Calculated properties

Within rev-vdW-DF2//r2SCAN+rVV10, tetrakis(dimethylamido)hafnium adsorbed on a full inhibitor layer of p-toluidine (bound by toluidine → C7H8N* + ½ H2; 1.9 per nm²) on pristine Ru(0001) (1.57 nm² cell) (remark: not checked against measurements) is found to have a molecular adsorption energy (negative if bound) of -0.72 eV.

Within r2SCAN+rVV10, MoO2Cl2 adsorbed on a full inhibitor layer of (dimethylamino)trimethylsilane (bound by SiMe3(NMe2) → SiC3H9* + C2H6N*; 1.1 per nm²) on Mo(110)-(2×1)-O (0.5 ML, threefold hollow sites) (1.82 nm² cell) (remark: not checked against measurements; the inhibitors move aside, over an unknown barrier) is found to have a molecular adsorption energy (negative if bound) of -2.44 eV.

Tricarbonyl(trimethylenemethane)ruthenium adsorbed on a full inhibitor layer of aniline (bound by aniline → C6H6N* + H*; 1.7 per nm²) on bare a-HfO2 (1.19 nm² cell) was studied in ωB97M-V//r2SCAN+rVV10 (remark: not checked against measurements; one patch of a glass that a learned potential made), where its molecular adsorption energy (negative if bound) equals -0.83 eV.

Within rev-vdW-DF2//r2SCAN+rVV10, (ethylcyclopentadienyl)(pyrrolyl)ruthenium adsorbed on a full inhibitor layer of (dimethylamino)trimethylsilane (bound by SiMe3(NMe2) + H* → SiC3H9* + C2H7N; 2.8 per nm²), less one molecule per cell, on amorphous SiO2 with 4.1 OH per 100 Å² of surface (1.45 nm² cell) (remark: not checked against measurements; one patch of a glass that a learned potential made; the slab has a lower form) is found to have a molecular adsorption energy (negative if bound) of -0.64 eV.